{"compound": "Hf4AsC2S", "space_group": "P-6m2", "method": "MACE-MPA-0 (machine-learned potential)", "ΔHf [eV atom⁻¹]": -1.19}
{"compound": "AgCu2AsTe4", "space_group": "#121", "method": "MACE-MPA-0 (machine-learned potential)", "ΔHf [eV atom⁻¹]": -0.05}
{"compound": "HgTl2Cl2", "space_group": "#139", "method": "PBEsol", "ΔHf [eV atom⁻¹]": -0.64}
{"compound": "Cd3Zn2Se3STe", "space_group": "#8", "method": "r2SCAN+SOC", "remark": "doubtful: it includes the strain energy of another functional's geometry", "ΔHf [eV atom⁻¹]": -0.74}
{"compound": "CaIn2PbBr6", "space_group": "#146", "method": "PBEsol", "ΔHf [eV atom⁻¹]": -1.23}
{"compound": "YInW2O8", "space_group": "#164", "method": "LDA", "remark": "doubtful: it includes the strain energy of another functional's geometry", "ΔHf [eV atom⁻¹]": -2.50}
{"compound": "ZrIr2Cu", "space_group": "#123", "method": "PBEsol", "ΔHf [eV atom⁻¹]": -0.54}
{"compound": "Mn3Rh", "space_group": "#221", "method": "rSCAN", "remark": "doubtful: a missing or small moment may come from starting with too little spin, or none", "ΔHf [eV atom⁻¹]": 0.38}
{"compound": "CuNiSb", "space_group": "#129", "method": "PET-OMat-S (machine-learned potential)", "ΔHf [eV atom⁻¹]": -0.11}
{"compound": "Ba2Sb2O2Te3", "space_group": "#12", "method": "PBEsol", "ΔHf [eV atom⁻¹]": -1.40}
{"compound": "MgPb5", "space_group": "#189", "method": "SevenNet-0 (machine-learned potential)", "ΔHf [eV atom⁻¹]": 0.00}
{"compound": "Zr2W3Al", "space_group": "#166", "method": "SevenNet-0 (machine-learned potential)", "ΔHf [eV atom⁻¹]": -0.27}
{"compound": "LiPd2Sn", "space_group": "#225", "method": "r²SCAN", "ΔHf [eV atom⁻¹]": -0.65}
{"compound": "Zr2TiN", "space_group": "P63/mmc", "method": "MS-PBEl", "ΔHf [eV atom⁻¹]": -0.81}
{"compound": "CsMg4PAs2", "space_group": "#123", "method": "PBEsol", "ΔHf [eV atom⁻¹]": -0.66}
{"compound": "MoRu3", "space_group": "#59", "method": "PET-OMAD-S (machine-learned potential)", "ΔHf [eV atom⁻¹]": -0.05}